First-principles data

With optB88-vdW//rev-vdW-DF2, we obtain for SiH$_3$F(ads) → SiH$_2$F(ads) + H(ads) on the Ir(211) surface (remark: the same calculation in rev-vdW-DF2 missed its lab check; it probably has a faster way to split; no saddle was found on the path) an E$_a$ along the proposed path (from the adsorbed reactant) of 0.01 eV and an E$_a$,app along the proposed path (gas-phase reactant as reference) of -0.38 eV.

Calculations on the formation of the ReOF$_2$⁺/F⁻ ion pair in electron collisions with free ReOF$_3$ molecules with ωB97M-V//ωB97X-D3(BJ) (remark: not checked against measurements; a ground state's spin is unsure) yield a reaction threshold energy from thermochemistry at 0 K of 10.40 eV.

With DFT-r2SCAN, we obtain for an In atom (with a share of the trapped electrons; neighbours O at 2.08, 2.35, 2.35 and 2.48 Å; nearest metal In at 2.87 Å; 2.06 Å from the defect) at an O vacancy holding one H (charge -1; as H on metal; the missing O was bonded to 3 In; nearest metals In at 2.1 Å, In at 2.1 Å, In at 2.2 Å, Ga at 3.3 Å and In at 3.3 Å) in amorphous oxide with a metal composition of In:Ga:Zn = 2:1:2 (remark: a learned potential made the glass; metals trap two of the electrons, and in HSE06 such forms are almost never as stable as charge +1) a gain ΔN$_s$ in sphere-integrated s-state occupation, referenced to the same atom in the defect-free system of 0.21.

Calculations on the gas-phase dissociative ionization e⁻ + ScCl3(OMe2) → ScCl3 + Me2O⁺ + 2 e⁻ with PBE0-D3(BJ)//ωB97X-D3(BJ) (remark: not checked against measurements) yield a reaction threshold energy from thermochemistry at 0 K of 11.03 eV.